Computed values

| compound | space group | method | result |
|---|---|---|---|
| In3Co2La9 | P-3m1, no. 164 | DFT (r2SCAN) | number of electrons in occupied 5d states per La atom 2.2; centroid of the occupied La 5d PDOS (EF = 0) -1.51 eV; number of electrons in occupied 4f states per La atom 0.2; centroid of the occupied La 4f PDOS (EF = 0) -1.32 eV; number of electrons in occupied 3d states per Co atom 7.9; centroid of the occupied Co 3d PDOS (EF = 0) -2.41 eV |
| Ga4Au2Y | Pnma, no. 62 | DFT (r2SCAN) | Drude plasma frequency 3.39 eV; RMS Fermi velocity 5.90 ×10⁵ m/s; resistivity–mean free path product (ρλ) 26.9 ×10⁻¹⁶ Ω m²; minimum unscreened plasma frequency 2.40 eV; largest principal value of ωp 4.65 eV; resistivity × MFP along the best axis 14.7 ×10⁻¹⁶ Ω m² |